DFT results

With hybrid DFT (HSE06), we obtain for Ti on Si's site next to interstitial C in 4H-SiC (P63mc) (4H polytype, charge -1, spin 1/2, on the quasi-cubic site of Si, about Cs symmetry, nucleus: Si with 4 C at 1.84 to 1.91 Å, 4.39 Å from the atom with the most spin, mean of 2 alike) (remark: the isotropic part lacks core polarization) an isotropic ²⁹Si hyperfine coupling a of -15.0 MHz and an axial ²⁹Si hyperfine coupling b (A∥ = a + 2b) of -1.09 MHz.

Calculations on W on Si's site in diamond cubic Si (Fd-3m) (charge -1, spin 1/2, about D2d symmetry, nucleus: Si with 4 Si at 2.35 to 2.36 Å, 5.95 Å from the atom with the most spin, mean of 4 alike) with r²SCAN on HSE06 geometries (remark: the isotropic part lacks core polarization) yield an isotropic ²⁹Si hyperfine coupling a of -2.50 MHz and an axial ²⁹Si hyperfine coupling b (A∥ = a + 2b) of -0.56 MHz.